Q: What does transition-state theory on ωB97M-V//r2SCAN+rVV10 give for the reaction O-CrO2Cl* + H2O → O-CrO2(OH)* + HCl (co-reactant's ligand exchange; following O-H* + CrO2Cl2 → O-CrO2Cl* + HCl; the grafted Cr is bonded to one O of the surface) on hydroxylated α-cristobalite SiO2(101) with 4.9 single silanols per nm² (1.63 nm² slab cell) (remark: r2SCAN+rVV10 missed its lab check on barriers; the products lie above the transition state)?
A: The log10(k/s⁻¹) from the adsorbed state at 300 °C is 6.6 and the log10(k/s⁻¹) from the adsorbed state at 400 °C is 7.6.